Relaxed structures from a DFT study of a Ga vacancy near the interface of Al2O3 on In0.5Ga0.5As(110)

They can include metastable forms and reference structures, such as a clean host or a free molecule. Learned potentials proposed many of the starting structures, and made any amorphous part.

A periodic cell (Al120As108Ga59H8In48O180, net moment 1 μB), relaxed in HSE06:
523
Lattice="11.849 12.4576 0 -11.849 12.4576 0 0.4713 -0.3127 30.4117" pbc="T T T"
As 1.633 4.098 0.174
As -4.488 8.234 0.177
As 1.614 8.194 0.216
As 7.359 8.247 0.193
As 1.61 16.545 0.176
As 1.612 20.661 0.215
As -10.225 12.406 0.332
As 1.584 12.374 0.348
As -4.029 16.588 0.449
As 7.822 16.554 0.395
Ga 3.083 6.154 0.51
Ga 3.066 18.604 0.502
Ga -2.95 6.421 0.646
Ga 9.092 14.33 0.619
Ga -2.904 10.007 0.716
Ga 8.941 10.028 0.715
Ga -2.771 14.352 0.655
Ga -2.945 18.904 0.672
As -4.096 12.26 0.835
As 7.746 12.265 0.845
Ga -9.131 10.267 0.864
Ga 2.704 10.257 0.886
Ga -9.111 14.52 0.903
Ga 2.695 14.495 0.9
H -3.279 12.271 2.113
H 8.553 12.282 2.13
In 0.212 4.092 2.38
In 0.2 16.554 2.388
In -5.795 8.17 2.465
In 0.259 8.179 2.459
In 6.06 8.178 2.482
In -11.694 12.324 2.509
In 0.146 12.314 2.537
In -5.738 16.589 2.51
In 6.106 16.571 2.464
In 0.259 20.649 2.462
As -1.372 1.995 2.635
As 4.435 6.132 2.599
As -1.424 6.159 2.563
As -7.445 10.216 2.642
As -7.391 14.537 2.643
As 4.438 14.531 2.625
As -1.421 18.63 2.584
As 4.433 18.58 2.581
As -1.418 10.198 2.655
As 4.402 10.216 2.655
In -6.01 12.357 2.7
In 5.831 12.361 2.71
As -1.374 14.451 2.658
As -1.415 22.67 2.652
As 1.677 4.068 4.598
Ga -2.835 6.134 4.636
As -4.245 8.187 4.598
As 1.724 8.171 4.641
As 7.607 8.195 4.615
As -10.141 12.349 4.639
As -4.206 16.514 4.639
As 1.67 16.527 4.599
As 7.639 16.511 4.599
As 1.718 20.628 4.641
Ga 3.114 6.103 4.675
Ga -8.795 10.255 4.726
Ga -2.879 10.256 4.667
Ga 3.057 10.258 4.741
Ga 8.974 10.266 4.671
As -4.27 12.346 4.684
As 1.708 12.348 4.657
As 7.575 12.353 4.695
Ga -2.868 14.422 4.673
Ga 8.983 14.424 4.66
Ga -8.798 14.459 4.709
Ga 3.047 14.462 4.704
Ga -2.835 18.598 4.657
Ga 3.11 18.559 4.662
As -1.509 1.957 6.747
In 0.091 4.034 6.687
As -1.497 6.114 6.724
As 4.442 6.101 6.749
In -5.824 8.172 6.7
In 0.096 8.189 6.688
In 6.031 8.181 6.72
As -1.502 10.268 6.72
In 0.098 12.343 6.721
In -5.806 16.491 6.73
In 0.081 16.495 6.687
In 6.04 16.495 6.689
As -1.509 18.573 6.746
As 4.431 18.557 6.739
In 0.079 20.649 6.686
As -1.512 22.736 6.731
In 0.095 24.804 6.703
As -7.411 10.258 6.769
As 4.445 10.268 6.787
In -5.832 12.347 6.789
In 6.021 12.36 6.812
As -7.425 14.428 6.774
As -1.508 14.41 6.75
As 4.419 14.434 6.768
As 1.656 4.03 8.799
Ga -2.858 6.108 8.807
Ga 3.044 6.1 8.79
As -4.234 8.174 8.786
As 1.682 8.185 8.778
As 7.611 8.185 8.811
Ga -8.815 10.241 8.815
Ga -2.873 10.255 8.783
Ga 3.056 10.259 8.844
Ga 8.965 10.272 8.804
As -10.174 12.331 8.792
As 1.672 12.329 8.816
Ga -8.821 14.417 8.834
Ga -2.868 14.399 8.841
Ga 3.019 14.42 8.826
Ga 8.984 14.411 8.849
As -4.235 16.474 8.829
As 1.637 16.485 8.801
As 7.62 16.488 8.783
Ga -2.878 18.562 8.83
Ga 3.016 18.557 8.773
As 1.647 20.636 8.782
As -4.244 12.33 8.86
As 7.598 12.351 8.899
As 4.443 6.091 10.824
In 5.978 16.469 10.822
As 4.389 18.554 10.819
In 0.08 4.007 10.902
As -1.495 6.105 10.897
In -5.846 8.149 10.854
In 0.109 8.195 10.869
In 6.033 8.17 10.909
As -7.425 10.229 10.865
As -1.531 10.248 10.852
As 4.454 10.255 10.904
In -5.868 12.331 10.925
In 0.08 12.317 10.898
In 11.934 12.319 10.869
As -7.462 14.395 10.916
As -1.536 14.387 10.942
As 4.374 14.409 10.905
In -5.846 16.45 10.902
In 0.04 16.478 10.895
As -1.549 18.557 10.926
In 0.043 20.655 10.863
As -1.554 22.732 10.873
As -1.522 1.94 10.956
In 6 12.365 10.998
Ga 2.972 18.603 12.838
Ga -2.942 6.057 12.922
Ga 3.088 6.087 12.868
As 1.753 8.187 12.917
Ga -8.76 10.194 12.943
Ga -2.99 10.267 12.855
As -10.116 12.273 12.921
As 7.548 16.451 12.917
As 1.725 4.012 12.955
As -4.292 8.14 12.962
As 7.599 8.168 13.004
Ga 3.178 10.267 13.021
Ga 8.988 10.279 12.992
As 1.713 12.278 12.959
Ga -8.792 14.375 13.021
Ga -2.926 14.362 13.028
Ga 2.992 14.408 12.974
As -4.333 16.426 13.044
As 1.656 16.5 12.956
Ga -2.965 18.498 12.992
As 1.593 20.66 12.956
As -4.354 12.33 13.051
As 7.537 12.345 13.133
Ga 8.936 14.375 13.052
In -0.034 8.134 14.822
As -1.601 10.186 14.833
In 11.779 12.088 14.772
As -1.503 5.974 14.944
In 0.002 12.235 14.926
In 5.8 16.554 14.86
As 4.257 18.625 14.918
In -0.213 20.771 14.911
As -1.348 1.887 15.049
As 4.37 6.101 14.969
As -7.395 10.243 15.047
As -1.413 14.385 15.02
As -1.561 18.514 15.021
In 0.189 3.978 15.057
In -5.868 8.124 15.07
In 6.015 8.164 15.093
As 4.577 10.354 15.145
As 4.294 14.467 15.106
In 0.107 16.493 15.064
As 9.985 10.278 15.173
As -7.485 14.337 15.185
In -5.916 16.433 15.177
In -5.706 12.327 15.357
In 6.175 12.637 15.424
Ga 2.595 6.36 16.662
Ga 2.52 18.776 16.673
Ga -9.111 9.856 16.776
Ga 2.776 9.977 16.789
Ga -2.927 10.171 16.902
As 7.493 16.379 16.875
Ga -2.788 5.931 17.035
As -10.255 12.15 16.962
As 1.652 12.235 16.968
As -3.974 16.09 17.006
As 1.097 8.207 17.08
Ga -9.104 14.443 17.069
Ga 2.749 14.447 17.053
Ga -2.896 18.28 17.087
As 1.04 20.617 17.118
As -4.284 7.95 17.191
As 1.48 4.191 17.333
Ga -2.261 14.102 17.348
As 1.423 16.622 17.339
As 7.261 7.579 17.364
As -4.061 12.315 17.416
Ga 9.871 14.081 17.439
As 7.434 14.013 17.624
H 6.54 16.913 17.903
H -8.327 9.463 18.205
O 3.585 6.694 18.258
H 3.452 9.55 18.264
O -1.515 9.979 18.271
H -4.698 16.194 18.335
O 3.557 19.088 18.255
O -1.229 22.448 18.303
O -0.985 2.841 18.517
O -1.123 15.283 18.48
Al -0.335 23.865 18.51
O -1.901 5.487 18.833
O 10.655 12.908 18.819
O -8.398 13.946 18.9
O 3.356 13.968 18.902
O -1.921 18.025 18.871
O -1.381 12.95 18.984
O -6.816 16.615 19.111
Al -0.57 16.893 19.105
Al -0.473 4.458 19.157
Al -0.867 11.346 19.173
O 4.988 16.537 19.181
Al -9.621 12.594 19.342
Al 2.102 12.605 19.321
Al 3.877 5.415 19.402
Al 3.899 8.035 19.391
Al 3.828 17.818 19.42
Al 3.867 20.452 19.365
O 5.887 11.916 19.546
Al -4.78 8.449 19.638
O -6.566 9.084 19.589
O 5.287 9.144 19.552
Al 7.124 8.64 19.685
Al -2.098 9.115 19.722
O -3.779 9.878 19.699
O 8.024 10.141 19.741
O 0.764 11.18 19.747
Al -1.957 21.797 19.702
O -3.056 7.661 19.846
O 0.911 23.72 19.776
O -2.982 20.346 19.85
Al -0.61 1.78 19.952
Al -0.7 14.292 19.958
Al -7.765 15.238 19.958
Al 3.998 15.184 20.014
O -5.528 11.618 20.089
O 2.838 4.186 20.189
Al -2.854 6.029 20.239
Al 4.88 10.743 20.232
O -8.536 11.275 20.222
O 3.165 11.294 20.225
O 2.801 16.613 20.247
Al -2.834 18.69 20.245
O 1.178 1.396 20.261
O 2.283 8.372 20.291
O 1.08 13.832 20.264
O 2.329 20.853 20.321
O 0.689 5.713 20.368
O 4.578 6.685 20.43
Al -6.894 10.621 20.395
O -5.858 14.838 20.403
Al -5.543 16.575 20.361
O 0.715 18.196 20.434
O 4.567 19.106 20.409
O -4.489 5.398 20.497
Al 1.886 10.102 20.503
Al 6.23 16.524 20.455
O -4.469 17.979 20.51
Al 6.31 13.148 20.61
Al 1.952 22.583 20.555
O -0.568 8.55 20.658
O -1.77 10.768 20.742
O 5.916 14.839 20.659
O -0.91 16.091 20.745
O -0.862 3.602 20.771
Al -3.732 11.231 20.757
Al -5.496 13.2 20.752
O -0.483 21.032 20.756
Al 0.801 7.418 20.85
Al 0.841 19.886 20.904
O 10.126 10.712 20.96
Al 8.447 11.175 21.043
O 8.029 12.927 21.091
O -3.771 13.03 21.103
Al 1.702 4.674 21.447
O -5.086 7.977 21.424
O 6.792 8.057 21.427
Al 5.955 6.46 21.544
Al 1.67 17.123 21.503
Al -5.964 6.421 21.581
O 10.649 13.601 21.603
O -8.228 14.679 21.634
O -1.182 13.669 21.671
O 3.518 14.591 21.66
Al 1.943 1.845 21.771
O -2.012 5.939 21.849
Al 1.829 14.272 21.786
O -6.391 17.069 21.843
O 5.411 17.107 21.901
O -2.002 18.482 21.857
Al -0.658 9.974 21.95
O 5.05 10.249 22.001
O 5.278 12.848 21.998
Al -0.575 22.41 22.042
O 1.189 9.967 22.126
O -6.573 12.914 22.067
Al -1.627 4.213 22.237
O -6.817 10.217 22.152
Al -2.826 13.922 22.233
Al 8.994 13.859 22.2
Al -1.639 16.742 22.22
O 1.282 22.476 22.189
O -4.059 10.523 22.399
O 1.22 3.259 22.479
O 1.142 15.698 22.509
Al -5.34 9.277 22.583
Al 6.51 9.366 22.582
O 7.81 10.581 22.577
O 8.766 15.593 22.594
O -3.09 15.657 22.603
O 2.656 5.493 22.674
O 0.588 7.087 22.667
O 2.633 17.937 22.734
O 0.615 19.571 22.733
O -10.346 13.001 22.905
Al 4.877 14.421 22.896
Al -1.198 7.17 22.967
Al 11.556 12.893 22.952
O 1.399 12.988 22.951
Al -6.979 14.477 22.975
Al -1.172 19.677 23.005
O 5.206 6.661 23.124
Al 4.744 11.619 23.14
Al -0.394 12.903 23.052
O -1.41 8.897 23.162
O 5.165 19.14 23.158
Al 4.364 5.088 23.282
O -0.808 11.26 23.279
Al -7.046 11.658 23.251
Al 4.331 17.541 23.34
O -1.341 21.389 23.286
O 11.147 11.3 23.373
O -0.665 4.42 23.686
Al 1.959 9.682 23.682
O -2.884 12.938 23.706
O 8.999 12.971 23.742
O -0.711 16.886 23.702
O 2.896 8.213 23.808
Al 1.996 22.178 23.767
Al 1.988 6.651 23.883
Al -3.858 11.427 23.946
O 6.448 14.399 23.868
O -5.357 14.47 23.876
Al 1.982 19.122 23.929
O 2.905 20.692 23.893
O -7.522 15.93 24.004
O 4.307 15.895 23.986
O 3.206 10.907 24.079
O -7.708 13.248 24.145
O 4.096 13.208 24.097
Al 7.59 15.718 24.099
Al -4.219 15.81 24.109
O -0.533 1.639 24.227
Al 0.58 3.072 24.23
O -5.675 8.765 24.212
O 6.124 8.772 24.181
O -8.617 10.972 24.157
O 6.157 11.649 24.169
Al 7.905 11.551 24.206
O -5.553 11.74 24.196
Al 0.465 15.492 24.271
Al 4.541 7.696 24.368
O -0.664 14.053 24.353
Al 4.541 20.154 24.428
Al -9.45 13.04 24.463
Al 2.357 13.07 24.452
O -1.7 6.727 24.592
Al -1.121 10.055 24.578
O 6.951 17.188 24.641
O -1.711 19.186 24.611
O -4.908 17.247 24.657
Al -1.101 22.573 24.662
O 2.124 2.274 24.909
O 3.621 6.059 24.871
O 0.704 9.706 24.889
O -2.963 10.308 24.95
O 2.069 14.737 24.929
O 3.627 18.514 24.919
O 8.908 10.35 25.026
O 0.74 22.212 24.973
Al 9.77 13.88 25.096
Al -0.583 5.36 25.229
Al -2.328 13.78 25.226
Al -0.6 17.831 25.248
Al 5.832 13.057 25.258
Al -5.797 13.184 25.26
O 8.862 15.373 25.309
O 0.931 6.42 25.362
O -3.004 15.42 25.35
O 0.927 18.884 25.402
Al -8.103 15.287 25.538
Al 3.699 15.302 25.521
O 0.288 3.86 25.809
O 0.248 16.329 25.834
Al -5.263 8.513 25.92
Al 6.55 8.524 25.891
Al 3.305 11.027 25.908
O 7.554 12.739 25.886
Al -8.497 11.081 26.004
O -9.748 12.328 26.044
O 2.07 12.289 25.999
O -4.092 12.973 25.951
O -4.299 7.008 26.056
Al -2.55 7.038 26.127
O -6.994 8.19 26.147
O 4.817 8.189 26.106
O -4.311 19.496 26.061
Al -2.561 19.508 26.141
O -6.883 11.488 26.316
O 4.884 11.505 26.311
O -6.803 14.293 26.326
O 4.94 14.261 26.32
Al -4.985 17.799 26.288
Al 6.872 17.765 26.263
O -1.06 10.318 26.356
O -1.047 22.783 26.459
Al 3.801 5.648 26.602
Al 3.807 18.097 26.647
O 3.022 4.016 26.699
O -1.62 5.656 26.723
Al 0.661 9.951 26.749
O 3.001 16.48 26.709
O 2.519 9.723 26.786
Al -2.84 10.113 26.775
Al 8.987 10.097 26.816
O 10.163 13.869 26.785
O -1.632 18.129 26.753
Al 0.693 22.424 26.81
O -4.678 9.83 26.929
O 7.12 9.827 26.928
O -1.747 13.903 26.875
O 2.563 22.215 26.858
O 5.383 5.472 27.065
Al 1.191 6.824 27.117
Al 8.998 15.491 27.103
O 5.401 17.897 27.062
Al 1.21 19.292 27.148
Al 1.355 3.686 27.212
Al -2.848 15.543 27.154
Al 1.332 16.147 27.217
O -2.38 8.373 27.26
O -2.391 20.828 27.289
O 2.903 6.978 27.412
O 7.758 16.752 27.446
O 2.927 19.451 27.44
Al 3.733 8.58 27.485
O -4.108 16.792 27.485
Al 3.773 21.054 27.529
O 0.315 8.281 27.568
Al 7.848 12.754 27.633
O 0.335 20.747 27.605
Al 5.725 10.744 27.679
Al -6.054 10.754 27.692
Al -3.889 12.827 27.714
O 0.973 2.004 27.799
Al -10.052 12.814 27.819
Al 1.759 12.802 27.763
O 0.947 14.455 27.787
O 0.758 5.27 27.92
O 0.512 11.478 27.931
O 0.767 17.739 27.942
O -2.743 11.487 27.961
O 9.051 11.492 27.966
O 0.54 23.958 27.963
Al -6.857 13.686 28.074
Al 4.921 13.677 28.073
O 8.037 14.406 28.15
Al -0.74 1.856 28.194
Al -0.753 14.337 28.241
O -1.442 3.497 28.257
Al -0.981 5.201 28.312
O 6.239 12.337 28.302
O -5.524 12.359 28.287
O -8.421 13.022 28.266
O 3.358 13.028 28.294
O -3.781 14.474 28.268
O -1.431 15.989 28.312
Al -0.97 17.688 28.338
O -7.062 9.599 28.489
O 4.718 9.585 28.462
Al -1.173 8.249 28.602
Al -1.167 20.72 28.616
Al 10.724 11.488 28.721
Al -1.102 11.491 28.779
Al 6.976 15.745 28.796
Al -4.876 15.794 28.853
O -6.395 15.047 29.009
O 5.447 15.035 28.98
O -1.334 6.592 29.318
O -1.323 19.072 29.35
O -1.261 9.812 29.47
O -1.14 13.179 29.494
O 10.694 13.177 29.451
O -1.274 22.289 29.466
H 4.596 18.298 29.748
H 4.625 5.851 29.769
